adsorbed Si3H8 + adsorbed Br → adsorbed SiH3SiH2SiH2 + adsorbed HBr on Si-terminated Mo3Si(110) | RPBE//rev-vdW-DF2 | activation barrier from reactants adsorbed at infinite separation 1.16 eV
oxygen vacancy near the interface between nitrided SiO2 and the polar faces of 4H-SiC, 0.9 Å into the amorphous SiO2 from interface 1, the Si face, (0001), of 4H-SiC against nitrided SiO2 | HSE06 (remark: one site in one model; shallow levels aren't counted) | most stable defect charge state at the valence-band edge of 4H-SiC 2 e | thermodynamically stable charge state with the Fermi level at the 4H-SiC CBM 0.00 e
missing O atom near the interface of amorphous HfO2 with amorphous InGa3Zn2O8, 2.6 Å into the amorphous InGa3Zn2O8 from interface 2, total charge +1, reaction: H in the O vacancy → the vacancy + H on a nearby anion | r2SCAN + transition-state theory with a kT/h prefactor (remark: one path at one site in one model; not checked against measurements) | log10 of the zero-point-energy-corrected forward reaction frequency in Hz (s⁻¹) at 125 °C -5.3 | log10 of the zero-point-energy-corrected forward reaction frequency in Hz (s⁻¹) at 400 °C 2.4
a regular Si-O bond near the interface of HfO2/SiO2 on Si(001), 1.7 Å into the amorphous SiO2 from interface 1, the upper (001) face of Si against SiO2, total charge 0, reaction: among the atoms of Si-O + H2O, a step that breaks Hf-O and O-H and forms O-H and Si-O | r2SCAN + transition-state theory with a kT/h prefactor (remark: one path at one site in one model; a more direct path may be much lower; not checked against measurements) | log10 of the zero-point-energy-corrected forward reaction frequency in Hz (s⁻¹) at 125 °C -24.3 | log10 of the zero-point-energy-corrected forward reaction frequency in Hz (s⁻¹) at 400 °C -8.9 | log10 k_−1 (k_−1 in s⁻¹, reverse step, ZPE-corrected) at 125 °C 5.7 | log10 k_−1 (k_−1 in s⁻¹, reverse step, ZPE-corrected) at 400 °C 8.9
Cl substituted for one Mo atom 4.6 Å beneath the Mo/Si-terminated tetragonal MoSi2(110) surface, Cl shifts off the site during geometry optimization | BEEF-vdW on rescaled rev-vdW-DF2 geometries (remark: the same calculation in rev-vdW-DF2 missed its lab check on pure metals) | substitutional formation energy E_f (μ_Cl from gaseous HCl minus 1/2 H2, μ_Mo from bulk solid Mo) 7.26 eV
the gas-phase reaction NbBr3 → NbBr2 + Br | a collision-limit estimate on PBE0-D3(BJ) with Lindemann falloff (remark: not checked against measurements) | common logarithm of an upper bound to k in s⁻¹ at 300 °C, N2 bath gas at 100 Pa -18.6
CH3CH(CH)OH(a) → CH3CH(C)OH(a) + H(a) on the Co(0001) facet | harmonic transition-state theory on optB88-vdW//rev-vdW-DF2 (remark: the same calculation in rev-vdW-DF2 missed its lab check on barriers) | log10 of the forward rate coefficient in s⁻¹ at 200 °C 11.6 | log10 of the forward rate coefficient in s⁻¹ at 300 °C 12.0 | log10 of the forward rate coefficient in s⁻¹ at 400 °C 12.2 | log10 of the reverse reaction rate per site in s⁻¹ at unit coverages and 300 °C 7.7
Ge(111) surface covered with adsorbed hydrogen, reaction BCl3(g) + H* → BCl2* + HCl(g) (exchange with a surface group; the two bonds swap partners) at a surface Ge atom, 1.25 nm² simulation cell | rev-vdW-DF2//r2SCAN+rVV10 (remark: not checked against measurements) | activation energy with respect to the adsorbed reactant 1.29 eV | TS energy vs. separated reactants 1.07 eV | reverse activation energy from the adsorbed products 0.72 eV | maximum uphill energy along the full pathway through desorption, from any state to any later one 1.29 eV
Mo(110), with half a layer of O in threefold hollows (2×1), Cl atom (in Cl3MoO; bonded to Mo) of reacted MoOCl4 (split into Cl3MoO (on Mo and O) and Cl (on Mo)), coverage 0.89 per nm² | RPBE ΔSCF on r2SCAN+rVV10 geometries (remark: not checked against measurements; other products may be lower) | Cl 2p3/2 XPS chemical shift referenced to Cl bonded to Mo in the free MoOCl4 molecule after addition of the adsorbate-free surface's work function -3.35 eV
(111) surface of iridium with 25% of its fcc hollows occupied by oxygen in a 2×2 superstructure, surface O atom (bonded to 2 Si of the adsorbate; 1.3 Å above the adsorbate-free surface's top heavy atom) beside reacted Si2H6 (split into HOSi (with O from the slab, on Ir), 4 × H (on Ir) and SiH (on Ir and O)), coverage 0.98 × 10¹⁴ cm⁻² | RPBE ΔSCF on r2SCAN+rVV10 geometries (remark: its lab check passed, but had no case like this; other products may be lower) | O 1s core-electron binding energy (CEBE) from EF on a scale anchored to one measured line 530.72 eV
gaseous ethylbenzene (PhEt), C atom (bonded to H and 2 C; the 3rd highest in binding energy of 3 such; one of 2 alike), isolated-molecule calculation | RPBE ΔSCF on r2SCAN+rVV10 geometries | vacuum-referenced C 1s core-level binding energy calibrated against one experimental peak 289.90 eV | shift in C 1s core ionisation energy relative to carbon attached to 4 H in CH4 gas -0.94 eV
wurtzite GaN with Mg on 8.33% of the cation sites and Si on 8.33% of the cation sites, stress-free, one quasi-random Ga40Mg4Si4N48 cell | PBEsol (remark: not checked against measurements) | lattice parameter a 3.176 Å | unit-cell dimension along the c axis 5.172 Å
Si(CH3)3–OSiH3 + OH⁻(aq) (Si–O cleavage, low-k SiCOH cluster model), with 3 extra explicit water molecules and 1 M etchant, via an associative route | ωB97M-V/SMD//B3LYP-D4 (remark: this method missed its lab check) | ΔG‡ component at 25 °C from the electronic energy in vacuum -57.9 kJ/mol | solvation contribution to the Gibbs free energy of activation (implicit solvent, 25 °C) 61.4 kJ/mol | ΔZPE‡ at 25 °C 11.1 kJ/mol | thermal enthalpy term in the activation free energy at 25 °C -2.8 kJ/mol | contribution of the entropy of activation to ΔG‡ at 25 °C (−TΔS‡) 59.4 kJ/mol
α-cristobalite SiO2(101) with single silanols (one OH per surface Si) at 4.9 per nm², reaction O-Hf(C5H5)2Cl* + H2O → O-Hf(C5H5)2(OH)* + HCl (co-reactant's ligand exchange; following O-H* + HfCp2Cl2 → O-Hf(C5H5)2Cl* + HCl; the grafted Hf is bonded to one O of the surface), 1.63 nm² simulation cell | HSE06-D3(BJ)//r2SCAN+rVV10 (remark: r2SCAN+rVV10 missed its lab check on barriers; a higher saddle may lie on the way) | activation energy with respect to the adsorbed reactant 1.25 eV | TS energy vs. separated reactants 0.54 eV | reverse barrier from an intermediate 0.50 eV | maximum uphill energy along the full pathway through desorption, from any state to any later one 1.33 eV
amorphous InGaZnO4 of low density (4.75 g/cm³), Zn atom (with a share of the trapped electrons; neighbours O at 1.87 and 1.93 Å; nearest metal In at 2.57 Å; 2.35 Å from the defect) at an O vacancy (charge 0; the missing O was bonded to 1 In, 1 Ga and 2 Zn; nearest metals Zn at 2.1 Å, Ga at 2.2 Å, In at 2.3 Å, Zn at 2.4 Å and Zn at 3.0 Å) | r2SCAN (remark: such values missed their lab check; a learned potential made the glass) | C_Q(⁶⁷Zn) 46.5 MHz | quadrupolar asymmetry 0.49
Ru in place of one Si atom in the top plane of the Si-terminated NbSi2(10-12) surface, Ru relaxes off the site | rev-vdW-DF2 | z(Ru) − z(top atoms of clean surface) 0.09 Å | shift of Ru from its lattice site 1.18 Å | nearest Ru–Si separation 2.31 Å | nearest Ru–Nb separation 2.50 Å | net Bader charge of Ru -0.96 e | maximum displacement of the host atoms 0.27 Å